{"formula": "Ge(100)-(2×1), with one H on each dimer atom", "case": "etch step (*Ge)2Ge(OH)2 + H2O(g) + H2O(g) → (*Ge)Ge(OH)3 + *GeH + H2O(g) (H2O breaking the Ge-Ge back bond, with a second H2O as the proton's relay; once the site has reacted with 1 H2O), 1.28 nm² cell", "xc": "r²SCAN+rVV10", "Ge-O distance at the transition state (a bond that the reaction forms) [Å]": 1.85, "O-H distance at the transition state (a bond that the reaction forms) [Å]": 1.03, "Ge-H distance at the transition state (a bond that the reaction forms) [Å]": 1.81, "O-H bond length at the saddle point, shorter of two broken bonds [Å]": 1.24, "O···H distance in the TS, longer of the two bonds that break [Å]": 1.49, "TS bond distance of the Ge–Ge bond cleaved in the reaction [Å]": 3.70}
{"formula": "dimerized Si0.5Ge0.5(100)-(2×1) with all dimer atoms singly capped by hydrogen", "case": "etch step (*Ge)(*Si)(*SiH)Ge(OH) + H2O(g) → (*Ge)(*SiH)Ge(OH)2 + *SiH (H2O breaking the Ge-Si back bond), reacting Ge with initial Ge–O 1.81 Å, Ge–Si 2.40 and 2.48 Å and Ge–Ge 2.45 Å, 2.40 Å bond cleaved, 1.22 nm² supercell", "xc": "r²SCAN+rVV10", "remark": "one random arrangement of the alloy", "Ge-O distance at the transition state (a bond that the reaction forms) [Å]": 1.96, "Si-H distance at the transition state (a bond that the reaction forms) [Å]": 1.88, "scissile O–H bond length in the transition structure [Å]": 1.15, "scissile Ge–Si bond length in the transition structure [Å]": 3.36, "lower bound on the imaginary frequency of the transition state [1/cm]": 592}